{"formula": "YF3(010)", "case": "reaction Y(OCH3)2* + F* → Y vacancy + YF(OCH3)2(g) at a top Y atom (originally bonded to 8 F), lateral cell area of 1.66 nm²", "xc": "r2SCAN+rVV10", "remark": "not checked against measurements", "ΔE_des of the etch product [eV]": 6.68}
{"formula": "SnF4(001)", "case": "reaction Sn(NH2)4* → Sn vacancy + Sn(NH2)4(g) at a top Sn atom (originally bonded to 6 F), 1.65 nm² cell", "xc": "RPBE//r2SCAN+rVV10", "remark": "not checked against measurements; a state may be metastable", "ΔE_des of the etch product [eV]": 3.18}
{"formula": "ZnF2(101)", "case": "reaction Zn(hfac)* + F* → Zn vacancy + ZnF(hfac)(g) at a top Zn atom (originally bonded to 5 F), 1.32 nm² cell", "xc": "ωB97M-V//r2SCAN+rVV10", "remark": "not checked against measurements", "ΔE_des of the etch product [eV]": 3.71}
{"formula": "α-AlF3(01-12) (CN = 5 site)", "case": "reaction Al(OiPr)* + 2 F* → Al vacancy + AlF2(OiPr)(g) at a top Al atom (originally bonded to 5 F), lateral cell area of 1.92 nm²", "xc": "rev-vdW-DF2//r2SCAN+rVV10", "remark": "not checked against measurements", "ΔE_des of the etch product [eV]": 5.24}